First-principles data

At the TASK level, an O vacancy near the interface of SiO2 on the polar faces of Al0.25Ga0.75N (1.4 Å into the amorphous SiO2 from interface 1, the metal face, (0001), of Al0.25Ga0.75N against SiO2, at a site bonded to 1 Ga + 2 Si) (remark: one site in one model; includes a wider rearrangement of the stack; not converged with the cell's size; the same calculation in HSE06 missed its lab check) shows an effective correlation energy U for defect charge q = -1 of -0.63 eV.

At the r²SCAN+rVV10 level, a Si atom (in C6H18SbSi2Zn; bonded to 3 C and Sb; one of 2 alike) of the adsorbed product of the step O-ZnCl* + Sb(SiMe3)3 → O-Zn(Sb(SiMe3)2)* + SiMe3Cl (earlier: ZnCl2 binds at O-H and loses Cl as HCl) on α-cristobalite SiO$_{2}$(101) with 4.9 Q³ silanols/nm² (adsorbed at a surface density of 0.61 × 10¹⁴ per cm²) (remark: the product may have lower forms) shows a distance from Si to its nearest bonded C neighbour of 1.87 angstrom, a max. Si-C bond distance of 1.88 angstrom, a Si–Sb bond length of 2.59 angstrom and a vertical position with respect to the top non-H surface atom prior to adsorption of 2.5 angstrom.

According to RPBE on r²SCAN geometries, Pt on W's site in WC (P-6m2) (remark: not checked against measurements) has a dissolution energy of Pt with elemental bulk Pt and W as reference states of 3.22 eV.

At the HSE06 on r²SCAN geometries level, an H atom (neighbours Ga at 1.67 Å (which has 4 O), In at 2.12 Å (4 O); nearest O at 2.55 and 2.66 Å) at an O vacancy holding one H (charge 0; as H on metal; the missing O was bonded to 1 In and 2 Ga; nearest metals Ga at 1.7 Å, In at 2.2 Å, Ga at 2.8 Å, Ga at 2.8 Å and Ga at 3.3 Å) in amorphous oxide with a metal composition of In:Ga:Zn = 1:3:2 (remark: not checked against measurements; a learned potential made the glass; this form is never the stable one in HSE06) shows a ¹H isotropic hyperfine coupling constant of 6.9 MHz, a principal hyperfine parameter A$_{ii}$ of ¹H (smallest in magnitude) of 4.7 MHz, a principal hyperfine parameter A$_{ii}$ of ¹H (second largest in magnitude) of 4.8 MHz and a largest-magnitude principal value of the ¹H hyperfine tensor of 11.1 MHz.

At the r²SCAN+rVV10 level, the reaction La(NH2)* + Cl* + NH3(g) → La(NH2)2* + HCl(g) at a top La atom (originally bonded to 8 Cl) on LaCl$_{3}$(10-10) facet (surface unit cell of 1.96 nm²) (remark: not checked against measurements) shows a ligand uptake energy (negative = exothermic) of 1.33 eV.

At the r²SCAN level, ZnO (P63mc) (wurtzite structure, under a constant hydrostatic pressure of 8 GPa, in tension along [0001], other stresses relaxed, stress and strain counted from the hydrostatic state) shows a strain enthalpy at 15% tensile strain of 133.9 meV per atom, a strain enthalpy at 17.5% tensile strain of 186.2 meV per atom, a strain enthalpy at 20% tensile strain of 246.0 meV per atom, a strain enthalpy at 22.5% tensile strain of 310.8 meV per atom, a strain enthalpy at 23.8% tensile strain of 343.4 meV per atom and a strain enthalpy at 25% tensile strain of 373.4 meV per atom.

At the DD-RSH-CAM level, As incorporated on the O sublattice in anatase O$_{2}$Ti (remark: this charge state isn't settled) shows a Δr(As) from the lattice site, q = +7 of 2.34 angstrom.

At the HSE06 level, O incorporated on the As sublattice adjacent to a vacant As site in AsGa (total spin moment of 0 μB in the +2 charge state and 1 μB in the +1 charge state, with a metastable structure in the +2 charge state) (remark: one charge is never the lowest (negative U); such energies were too low in their lab check) shows a vertical photoluminescence energy for electron capture at charge +2 of 0.49 eV and a vertical absorption energy for exciting a valence band electron to the defect at charge +2 of 0.86 eV.

At the HSE06 level, an O vacancy near the HfO$_{2}$/Ga-terminated GaAs(001) interface (2.3 Å into the amorphous HfO2 from interface 2, the lower cation-terminated (001) face of GaAs against HfO2, at a site bonded to 3 Hf) (remark: one site in one model; shallow levels aren't counted; the defect moves or rebonds away from this site; a lower structure may be missing) shows a thermodynamically stable charge state for all Fermi levels in the GaAs gap of 2 e.

According to r²SCAN, interstitial Y in amorphous TiB$_{2}$ (seeded in the largest open-volume sites and relaxed, site-averaged) (remark: not checked against measurements; a learned potential made the glass; the glass settled further at some sites) has a solution energy with respect to elemental bulk Y of -1.32 eV.

According to r²SCAN, an O atom (of a hydroxyl; neighbours Zn at 1.88 Å (which has 4 O), Zn at 1.97 Å (5 O); H at 0.972 Å; 0.97 Å from the defect) at interstitial H (charge +1; as a hydroxyl; nearest metals Zn at 2.3 Å, Zn at 2.5 Å, Zn at 2.8 Å, Ga at 3.1 Å and Zn at 3.1 Å) in amorphous oxide with a metal composition of In:Ga:Zn = 3:1:2 (remark: such values missed their lab check; a learned potential made the glass; the sign means little, as η is near 1) has a C_Q(¹⁷O) of 6.59 MHz and an electric field gradient asymmetry parameter of 0.90.

According to rev-vdW-DF2, the reaction Ir(EtCp)(cod)* → Ir(EtCp)* + cod* on Ir(111) precovered with 1.2 (EtCp) per nm² (1.61 nm² cell, cod: 1,5-cyclooctadiene) (remark: this method missed its lab check on clean surfaces' barriers; a lower path, on which other bonds change too, may exist; DFT didn't follow the whole path; it binds differently on the clean surface; the clean surface's value is doubtful) has a change in apparent activation energy relative to the clean surface, both measured from the gas phase of 0.50 eV.

According to r²SCAN, an In atom (neighbours O at 2.04, 2.06, 2.09, 2.17 and 2.54 Å; nearest metal Ga at 3.10 Å; 2.18 Å from the defect) at an O vacancy (charge +2; the missing O was bonded to 4 In; nearest metals In at 2.1 Å, In at 2.2 Å, In at 2.4 Å, In at 2.7 Å and In at 3.2 Å) in indium gallium oxide (amorphous, 2 In per 1 Ga) (remark: such values missed their lab check, which had only other elements; a learned potential made the glass; the sign means little, as η is near 1) has a ¹¹⁵In quadrupolar coupling constant C_Q of 265 MHz and an electric field gradient asymmetry parameter of 0.91.

According to r²SCAN, an In atom (bonded to 5 O; 2.75 Å from the defect) at an O vacancy with one H 2.6 Å away (charge -1; as H on metal; the missing O was bonded to 2 In and 2 Zn; the metals nearest to the vacant site are In at 1.6 Å, In at 2.0 Å, Zn at 2.2 Å, Zn at 2.3 Å and Ga at 3.4 Å) in a-InGaZnO$_{4}$ at a low density of 5.24 g/cm³ (remark: such values missed their lab check, which had only other elements; a learned potential made the glass; metals trap two of the electrons, and in HSE06 such forms are almost never as stable as charge +1) has a ¹¹⁵In quadrupolar coupling constant C_Q of 247 MHz and an electric field gradient asymmetry parameter of 0.22.

According to r²SCAN, interstitial K in amorphous Cu$_{50}$Ta$_{50}$ (seeded in the largest open-volume sites and relaxed, site-averaged) (remark: not checked against measurements; a learned potential made the glass) has a solution energy with respect to elemental bulk K of 4.28 eV and a solution energy at the saddle point of the lowest-barrier hop, relative to bulk K of 5.72 eV.

According to r²SCAN on HSE06 geometries, Mn incorporated on the Hf sublattice in ordered Hf$_{0.5}$Zr$_{0.5}$O$_{2}$ (Pc, no. 7) (polar orthorhombic phase, Hf and Zr in alternate (001) planes, charge +1, spin 2, about C1 symmetry, nucleus: O with 1 Mn at 1.87 Å and 2 Zr at 2.07 to 2.22 Å, 1.87 Å from the atom with the most spin) (remark: a state with opposed spins is lower; the ground state is unsure; in a test radical the isotropic part was over 25% off the all-electron value) has an isotropic ¹⁷O hyperfine constant A$_{iso}$ of -2.23 MHz and an electron–nuclear dipolar coupling constant T for ¹⁷O (A∥ = A$_{iso}$ + 2T) of 2.69 MHz.